Simulation summary

monoclinic HfO2, point defect Si_Hf, lowest formation energy configuration for each q / r2SCAN (remark: not checked against measurements) / (0/1-) defect level above the top of the valence band 3.88 eV / pressure coefficient of ε(0/-1) − E_V 28 meV/GPa / pressure coefficient of the depth of the (0/-1) charge transition level below the conduction band edge -22 meV/GPa
substitutional Y on the W site next to S vacancy in freestanding 2H-WS2 monolayer / HSE06 (remark: such values missed their lab check) / (0/1-) defect level above the top of the valence band 1.04 eV / (0/1-) defect level below the bottom of the conduction band 1.32 eV / vacuum-referenced (0/-1) charge transition level -5.07 eV / (1-/2-) defect level above the top of the valence band 2.11 eV / (1-/2-) defect level below the bottom of the conduction band 0.25 eV / vacuum-referenced (-1/-2) charge transition level -4.01 eV
3C-SiC (F-43m), point defect Y_Si / G₀W₀@r²SCAN + r²SCAN relaxation energies (remark: less sure for a partly filled d or f shell; not converged with the cell's size; not checked against measurements) / (0/1-) defect level above the top of the valence band 1.12 eV
β-Si3N4, point defect S_N, N site with 3 Si ligands, mean bond length 1.73 Å, net spin moment 0 μB when the charge is +1 and 1 μB when it is 0 / HISS (remark: one charge is never the lowest (negative U); this method missed its lab check) / (1+/0) defect level above the top of the valence band 4.78 eV / (1+/0) defect level below the bottom of the conduction band 1.84 eV
low-density amorphous InGaZnO4 (4.75 g/cm³) with one O atom replaced by N, O site originally coordinated by Ga (1.82 Å) and two In (2.15 and 2.16 Å) / HSE06 (remark: a learned potential made the glass; not checked against measurements, and a related check on crystals missed; one site in one model) / (1+/1-) defect level above the top of the valence band 1.37 eV
c-BN, point defect Ni_B, lowest formation energy configuration for each q / r2SCAN (remark: not checked against measurements) / (1+/0) defect level above the top of the valence band 0.09 eV / pressure coefficient of ε(+1/0) − E_V 3 meV/GPa / pressure coefficient of the depth of the (+1/0) charge transition level below the conduction band edge 1 meV/GPa
tetragonal ZrO2 (P4_2/nmc), point defect K_i / r²SCAN with HSE06 band edges (remark: a lower state may be missing; the carriers may be the host's own; the host's gap may be too narrow; the carriers probably lie mostly on the host's atoms) / (1+/0) defect level above the top of the valence band 4.86 eV / (1+/0) defect level below the bottom of the conduction band 0.85 eV
α-Al2O3, point defect C_Al / r²SCAN with HSE06 band edges (remark: the host's gap may be too narrow; this method missed its lab check) / (1+/0) defect level above the top of the valence band 4.51 eV / (1+/0) defect level below the bottom of the conduction band 3.60 eV / (0/1-) defect level above the top of the valence band 5.55 eV / (0/1-) defect level below the bottom of the conduction band 2.56 eV / (1-/2-) defect level above the top of the valence band 5.87 eV / (1-/2-) defect level below the bottom of the conduction band 2.24 eV